compound	symmetry	system	method	remark	calculated band gap [eV]	expt.
Ge2Si(001)	P2_1, #4	H-terminated 11.7 Å slab	HSE06	-	1.85	-
HfCo2BGe	I4mm	-	HSE06	-	0.00	-
FeScSi(100)	P4/nmm, #129	t_film = 7.8 Å	PBEsol	-	0.00	-
Al2SiS	I-42d	(110) surface, 15.7 Å film	SCAN+rVV10	-	0.85	-
Al2CaTe4	-	slab model of the (100) surface, about 12 Å thick, orientation given in the ordered crystal's axes, with sulfur in place of the outermost tellurium	PBEsol	-	1.91	-
CrPd4	I4/m, #87	-	mBEEF	not the ground state	0.00	-
CoCr3	Cmcm, #63	-	r2SCAN	doubtful	0.00	-
KMnTe2	I-4m2, #119	-	HSE06	-	0.00	-
MoRh2Zn(110)	P4/mmm, #123	t_film = 5.9 Å	PBEsol	-	0.00	-
CdSe	P42/mnm	(100) surface, 11.1 Å film	HSE06	-	2.05	bulk CdSe (P63mc): band gap = 1.7 eV (300 K)
ordered InGa0.5Al0.5O3	R-3, #148	-	HSE06	-	3.69	-
BeBr4Cu2(100)	I-42m, #121	t_film = 11.2 Å	LDA	-	2.07	-